r2SCAN molecular dynamics gives the recoil ejection of Cl from the surface of hydroxylated monoclinic HfO2(001), with 7.6 bridging OH per nm², then modified (OH replaced by Cl: 0.9 per nm²) (Cl knocked outward at 0° to the surface normal, no atom higher, 2 Cl-Hf bonds to the substrate, 1.06 nm² supercell at 0 K) (remark: not checked against measurements) an estimated kinetic energy remaining in the outward motion of Cl once free of the surface, given a recoil of 6.884 eV of 0.44 eV and an estimated kinetic energy remaining in the outward motion of Cl once free of the surface, given a recoil of 7.768 eV of 1.35 eV.